Simulation summary

a-InGaO (In:Ga = 1:2), In atom (neighbours O at 2.06, 2.18, 2.20, 2.20 and 2.31 Å; nearest metal Ga at 2.99 Å; 3.96 Å from the defect) at an O vacancy (charge +2; the missing O was bonded to 3 In and 1 Ga; nearest metals In at 2.3 Å, In at 2.3 Å, Ga at 2.5 Å, In at 2.9 Å and Ga at 3.6 Å) by HSE06 ΔSCF on r2SCAN geometries (remark: not checked against measurements; a learned potential made the glass; includes a lasting rearrangement of the glass; without the cell's charged background, about 0.2 eV higher per unit of positive charge) → core-level In 3d binding-energy shift (relative to its element's mean in the defect-free film) 0.42 eV
α-cristobalite SiO2(101) at a hydroxyl coverage of 4.9 nm⁻² (one OH per silanol Si), reaction O-H* + Si2Cl6 + NMe3 → O-Si(SiCl3)Cl2* + NMe3·HCl (first ligand exchange; SiCl3 = trichlorosilyl), 1.63 nm² cell by HSE06-D3(BJ)//r2SCAN+rVV10 with a ωB97M-V cluster correction (remark: not checked against measurements; other bonds change too) → reaction energy (from the separated reactants to the separated products) -1.35 eV, reaction energy (from the separated reactants to the adsorbed products, before desorption) -2.86 eV, desorption energy of the gaseous product 1.51 eV